DFT results

When hexagonal ordered Ta0.5Nb0.5N (P-6, #174) is calculated with r²SCAN, the bulk resistivity at room temperature is 15.7 micro-ohm cm.